{"compound": "Bi6O8Se", "space_group": "No. 148", "method": "r2SCAN", "indirect-exciton binding energy E_b with phonon screening included [eV]": 0.0226, "E_b (lowest exciton, electronic + ionic screening) [eV]": 0.0226, "ground-state exciton radius with lattice screening [Å]": 11.2, "relative drop in exciton E_b due to ionic polarisation (lowest state, direct or indirect) [%]": 84, "90th-percentile phonon energy weighted by contribution to ionic screening [meV]": 73}